formula	case	theory	remark	result
Ge(100) 2×1 with both atoms of every dimer bearing one Br	etch step (*Ge)2(*GeBr)GeBr + Br(g) → Ge-Br-Ge, with the radical bridging the two atoms whose bond has parted (Br• breaking the Ge-Ge dimer bond), A = 1.28 nm² per surface cell	r2SCAN+rVV10	this method missed its lab check on barriers; a barrierless path may exist; semilocal DFT tends to lower or remove radicals' barriers; the saddle may be that of another motion; without the halogen atom's spin-orbit coupling	transition-state energy (relative to the separated reactants) -0.30 eV
amorphous CaMgSi2O6	reaction Si-O + NH3 → Si-NH2 + H-O of one molecule with one Si-O bond, mean over 3 typical bonds	rev-vdW-DF2 on r2SCAN+rVV10 geometries	barely checked against measurements; a learned potential made the glass; probably about 0.2 eV too low, to judge by coupled cluster on molecules; the search is unsure in glasses with a metal; at some sites it includes a lasting rearrangement of the glass	transition-state energy (relative to the free gas and the empty glass) 2.03 eV
amorphous phase of GeSe	reaction Ge-Ge + HF → Ge-F + H-Ge of one molecule with one Ge-Ge bond, cleaving one typical 2.55 Å bond, attacked Ge center with 2 Se and 2 Ge ligands, leaving Ge with 3 Se and 1 Ge, angles to the bond at the leaving atom 105°, 115° and 132°	rev-vdW-DF2 on r2SCAN+rVV10 geometries	barely checked against measurements; a learned potential made the glass; probably about 0.2 eV too low, to judge by coupled cluster on molecules	transition-state energy (relative to the free gas and the empty glass) 1.16 eV; activation barrier (from the molecule's lowest state beside the bond) 0.79 eV
amorphous phase of Hf2Si2O5N2	reaction Si-N + H2 → Si-H + H-N of one molecule with one Si-N bond, at one 1.68 Å bond picked as typical, with the attacked Si bonded to 2 O and 2 N, and the leaving N to 2 Si and 1 Hf at angles of 126° and 134° to the bond	rev-vdW-DF2 on r2SCAN+rVV10 geometries	barely checked against measurements; a learned potential made the glass; probably about 0.2 eV too low, to judge by coupled cluster on molecules; the search is unsure in glasses with a metal; the attacked bond doesn't fully break; a higher saddle may lie on the way	transition-state energy (relative to the free gas and the empty glass) 2.59 eV; activation barrier (from the molecule's lowest state beside the bond) 1.68 eV
hydrogenated amorphous silicon carbonitride (SiCN:H) with 21% H (modelled as Si46N32C26H28)	reaction Si-C + HCl → Si-Cl + H-C of one molecule with one Si-C bond, at one 1.96 Å bond picked for a low transition state and as typical, with the attacked Si bonded to 2 N and 2 C, and the leaving C to 1 H and 3 Si at angles of 106°, 114° and 120° to the bond	rev-vdW-DF2 on r2SCAN+rVV10 geometries	barely checked against measurements; the glass is a bond-switching model; this glass's gap and easiest reactions may be those of defects; probably about 0.2 eV too low, to judge by coupled cluster on molecules	transition-state energy (relative to the free gas and the empty glass) 0.47 eV; activation barrier (from the molecule's lowest state beside the bond) 1.04 eV
α-cristobalite SiO2(101) surface with 4.9 single silanols/nm²	etch step (*O)3Si(NH2) + HF(g) + H2O(g) → (*O)2SiF(NH2) + *OH + H2O(g) (HF breaking the Si-O back bond, with H2O as the proton's relay), 1.63 nm² slab model	HSE06-D3(BJ)//r2SCAN+rVV10 with a ωB97M-V cluster correction	r2SCAN+rVV10 missed its lab check on barriers	transition-state energy (relative to the separated reactants) -0.13 eV; reverse barrier (from the adsorbed products) 0.08 eV
amorphous ZnSnO3	reaction Sn-O + H2O → Sn-OH + H-O of one molecule with one Sn-O bond, at one 2.29 Å bond picked for a low product, with the attacked Sn bonded to 6 O, and the leaving O to 2 Zn and 2 Sn at angles of 97°, 102° and 133° to the bond	PBE0-D3(BJ) on r2SCAN+rVV10 geometries	barely checked against measurements; a learned potential made the glass; other bonds change too; probably about 0.2 eV too low, to judge by coupled cluster on molecules; the search is unsure in glasses with a metal; the attacked bond doesn't fully break	transition-state energy (relative to the free gas and the empty glass) 1.37 eV; activation barrier (from the molecule's lowest state beside the bond) 1.72 eV
amorphous SiOCN with 11% H (modelled as Si40O40N18C10H14)	reaction Si-O + HBr → Si-Br + H-O of one molecule with one Si-O bond, at one 1.67 Å bond picked for a low product, with the attacked Si bonded to 3 O and 1 C, and the leaving O to 2 Si at an angle of 153° to the bond	rev-vdW-DF2 on r2SCAN+rVV10 geometries	barely checked against measurements; the glass is a bond-switching model; probably about 0.2 eV too low, to judge by coupled cluster on molecules	transition-state energy (relative to the free gas and the empty glass) 1.08 eV; activation barrier (from the molecule's lowest state beside the bond) 1.66 eV
OSG (SiCOH) with a Si-CH2-Si to Si-O-Si ratio of 1:3 (Si32C16O48H32 cell)	reaction Si-C + H2S → Si-SH + H-C of one molecule with one Si-C bond, single typical site: bond length 1.86 Å, Si under attack with 2 O and 2 C neighbors, departing C with 2 H and 2 Si neighbors and angles to the bond of 107°, 110° and 115°	r2SCAN on r2SCAN+rVV10 geometries	barely checked against measurements; the glass is a bond-switching model; probably about 0.2 eV too low, to judge by coupled cluster on molecules	transition-state energy (relative to the free gas and the empty glass) 2.86 eV; activation barrier (from the molecule's lowest state beside the bond) 3.03 eV
amorphous GeS2	reaction S-S + H2O → S-OH + H-S of one molecule with one S-S bond, at one 2.05 Å bond picked for a low product, with the attacked S bonded to 2 S, and the leaving S to 1 S and 1 Ge at an angle of 98° to the bond	PBE0-D3(BJ) on r2SCAN+rVV10 geometries	barely checked against measurements; a learned potential made the glass; probably about 0.2 eV too low, to judge by coupled cluster on molecules	transition-state energy (relative to the free gas and the empty glass) 2.04 eV; activation barrier (from the molecule's lowest state beside the bond) 2.41 eV
Si30C10O55H30 model of organosilicate glass (SiCOH) with a methyl-to-silicon ratio of 1:3	reaction Si-CH3 + HBr → Si-Br + CH4 of one molecule with one Si-CH3 bond, avg. over 3 typical bond sites	PBE0-D3(BJ) on r2SCAN+rVV10 geometries	barely checked against measurements; the glass is a bond-switching model; probably about 0.2 eV too low, to judge by coupled cluster on molecules	transition-state energy (relative to the free gas and the empty glass) 1.78 eV; activation barrier (from the molecule's lowest state beside the bond) 1.87 eV
amorphous phase of GeSe2	reaction Ge-Se + HBr → Ge-Br + H-Se of one molecule with one Ge-Se bond, single 2.5 Å bond picked for low TS energy, attacked Ge 3-fold coordinated by Se, leaving Se 2-fold coordinated by Ge, bond angle at that Se 93°	PBE0-D3(BJ) on r2SCAN+rVV10 geometries	barely checked against measurements; a learned potential made the glass; probably about 0.2 eV too low, to judge by coupled cluster on molecules	transition-state energy (relative to the free gas and the empty glass) 0.06 eV; activation barrier (from the molecule's lowest state beside the bond) 0.57 eV
amorphous phase of As2Se3	reaction As-Se + HCl → As-Cl + H-Se of one molecule with one As-Se bond, one 2.43 Å bond screened for low saddle-point and product energies, nearest neighbours 3 Se for the attacked As and 2 As for the leaving Se, whose bond angle is 88°	r2SCAN on r2SCAN+rVV10 geometries	barely checked against measurements; a learned potential made the glass; probably about 0.2 eV too low, to judge by coupled cluster on molecules; the highest of 2 saddles; a higher saddle may lie on the way	transition-state energy (relative to the free gas and the empty glass) 0.74 eV; activation barrier (from the molecule's lowest state beside the bond) 0.51 eV
amorphous Si52N56H16 (a model of Si-rich SiN:H at 13 at.% H concentration)	reaction Si-N + HCl → Si-Cl + H-N of one molecule with one Si-N bond, avg. over 3 typical bond sites	r2SCAN on r2SCAN+rVV10 geometries	barely checked against measurements; the glass is a bond-switching model; probably about 0.2 eV too low, to judge by coupled cluster on molecules; many such bonds gave no path; at some sites the attacked bond doesn't fully break; at some sites a higher saddle may lie on the way	transition-state energy (relative to the free gas and the empty glass) 2.14 eV; activation barrier (from the molecule's lowest state beside the bond) 1.58 eV
BPSG oxide with atomic ratios B/Si = 3/14 and P/Si = 2/14 (simulation cell Si28B6P4O75)	reaction B-O + H2S → B-SH + H-O of one molecule with one B-O bond, single representative site, bond length 1.38 Å, bond angle 142° at the leaving O, nearest neighbors 3 O for the attacked B and 1 B and 1 P for the leaving O	rev-vdW-DF2 on r2SCAN+rVV10 geometries	barely checked against measurements; the glass is a bond-switching model; probably about 0.2 eV too low, to judge by coupled cluster on molecules	transition-state energy (relative to the free gas and the empty glass) 1.77 eV; activation barrier (from the molecule's lowest state beside the bond) 1.84 eV
amorphous Al2SiO5	reaction Al-O + HCl → Al-Cl + H-O of one molecule with one Al-O bond, at one 1.81 Å bond picked as typical, with the attacked Al bonded to 4 O, and the leaving O to 1 Si and 2 Al at angles of 112° and 122° to the bond	r2SCAN+rVV10	barely checked against measurements; a learned potential made the glass; other bonds change too; probably about 0.2 eV too low, to judge by coupled cluster on molecules; the search is unsure in glasses with a metal	transition-state energy (relative to the free gas and the empty glass) 1.94 eV
amorphous phase of LaAlO3	reaction Al-O + H2O → Al-OH + H-O of one molecule with one Al-O bond, Al–O scission at a site chosen as representative, 1.75 Å bond, target Al bound to 4 O, leaving-group O shared by 2 Al and 2 La at 85°, 121° and 126° to the cleaved bond	r2SCAN+rVV10	barely checked against measurements; a learned potential made the glass; other bonds change too; probably about 0.2 eV too low, to judge by coupled cluster on molecules; the search is unsure in glasses with a metal	transition-state energy (relative to the free gas and the empty glass) 1.10 eV
Si36O75H6 model of amorphous SiO2 with a 1:6 OH-to-Si ratio	reaction Si-O + HBr → Si-Br + H-O of one molecule with one Si-O bond, single 1.63 Å bond picked for low TS energy, attacked Si 4-fold coordinated by O, leaving O 2-fold coordinated by Si, bond angle at that O 136°	PBE0-D3(BJ) on r2SCAN+rVV10 geometries	barely checked against measurements; the glass is a bond-switching model; probably about 0.2 eV too low, to judge by coupled cluster on molecules	transition-state energy (relative to the free gas and the empty glass) 0.69 eV; activation barrier (from the molecule's lowest state beside the bond) 0.94 eV
amorphous phase of WO3	reaction W-O + HCl → W-Cl + H-O of one molecule with one W-O bond, for one representative 1.93 Å W–O bond, attacked W coordinated by 6 O, leaving O by 2 W, W–O–W angle 109°	r2SCAN+rVV10	barely checked against measurements; a learned potential made the glass; its cells are open ones, with large voids; probably about 0.2 eV too low, to judge by coupled cluster on molecules; the search is unsure in glasses with a metal; the attacked bond doesn't fully break	transition-state energy (relative to the free gas and the empty glass) 0.53 eV; activation barrier (from the molecule's lowest state beside the bond) 0.99 eV
amorphous phase of TeO2	reaction Te-O + H2O → Te-OH + H-O of one molecule with one Te-O bond, avg. over 3 typical bond sites	rev-vdW-DF2 on r2SCAN+rVV10 geometries	barely checked against measurements; a learned potential made the glass; probably about 0.2 eV too low, to judge by coupled cluster on molecules; many such bonds gave no path; at some sites the attacked bond doesn't fully break	transition-state energy (relative to the free gas and the empty glass) 1.12 eV; activation barrier (from the molecule's lowest state beside the bond) 1.15 eV
a-C:H network whose H atomic fraction is 36% (represented by C96H54)	reaction C=C + NH3 → C(NH2)-CH of one molecule with one C=C bond, at one 1.36 Å bond picked for a low transition state, with the attacked C bonded to 3 C, and the double bond's other C to 3 C at angles of 117° and 124° to the bond	r2SCAN on r2SCAN+rVV10 geometries	barely checked against measurements; the glass is a bond-switching model; probably about 0.2 eV too low, to judge by coupled cluster on molecules	transition-state energy (relative to the free gas and the empty glass) 2.02 eV; activation barrier (from the molecule's lowest state beside the bond) 1.13 eV
amorphous phase of InGaZnO4	reaction Ga-O + NH3 → Ga-NH2 + H-O of one molecule with one Ga-O bond, avg. over 3 typical bond sites	r2SCAN on r2SCAN+rVV10 geometries	barely checked against measurements; a learned potential made the glass; probably about 0.2 eV too low, to judge by coupled cluster on molecules; the search is unsure in glasses with a metal; at some sites the attacked bond doesn't fully break; at some sites it includes a lasting rearrangement of the glass	transition-state energy (relative to the free gas and the empty glass) 2.54 eV
amorphous phase of TiSi2O6	reaction Ti-O + NH3 → Ti-NH2 + H-O of one molecule with one Ti-O bond, for cleavage of one 2.18 Å bond chosen for its low final-state energy, with attack on Ti bound to 6 O and the leaving O bridging 3 Ti at 92° and 98° to the cleaved bond	rev-vdW-DF2 on r2SCAN+rVV10 geometries	barely checked against measurements; a learned potential made the glass; other bonds change too; probably about 0.2 eV too low, to judge by coupled cluster on molecules; the search is unsure in glasses with a metal	transition-state energy (relative to the free gas and the empty glass) 0.36 eV
amorphous Si3N4 functionalized with NH2 (4.3/nm²) and NH (4.3/nm²)	etch step (*N)3SiF + HCl(g) → (*N)2SiClF + *NH (HCl breaking the Si-N back bond), at the silicon atom that originally has one 1.61 Å Si-F bond and 1.74, 1.74 and 1.75 Å Si-N bonds, losing the 1.74 Å bond, 1.16 nm² per cell	HSE06-D3(BJ)//r2SCAN+rVV10 with a CCSD(T) cluster correction	r2SCAN+rVV10 missed its lab check on barriers; a higher saddle may lie on the way; its edge-sharing tetrahedra may be unusually reactive; one patch of a glass that a learned potential made; one site of one small amorphous model; the saddle covers only a later part of the step; the surface is metastable, as it has a lower form	transition-state energy (relative to the separated reactants) 1.46 eV